Computed values

Y6Mg5Ga (Cmmm, #65)
functional: DFT (r2SCAN)
bandwidth of hyperbolic dispersion: 0.00 eV
absorptive part ε_2 of the interband dielectric function averaged from 800 to 2500 nm: 22

TiVCAs (P-6m2, #187)
functional: DFT (r2SCAN)
bandwidth of hyperbolic dispersion: 0.00 eV
absorptive part ε_2 of the interband dielectric function averaged from 800 to 2500 nm: 43